PBEsol ΔSCF on r2SCAN+rVV10 geometries run on (101)-oriented α-cristobalite SiO₂ with a single-silanol surface concentration of 4.9 × 10¹⁴ cm⁻², O atom (in C4H13N2O3Si; bonded to O and C) of the adsorbed product of the step O-SiH(NMe2)2* + O3 → O-SiH(NMe2)(NMeCH2-OOOH)* (earlier: SiH(NMe2)3 binds at O-H and loses NMe2 as HNMe2), coverage = 0.61/nm2 (remark: its lab check passed, but had no case like this; the product may have lower forms; less sure, as electrons probably drifted into a level that the hole pulls down) finished: O 1s core ionization energy (relative to the vacuum level of the surface with no adsorbate, calibrated using one experimental peak) = 538.90 eV, binding energy offset of the oxygen 1s photoemission peak from the substrate's own peak = 0.96 eV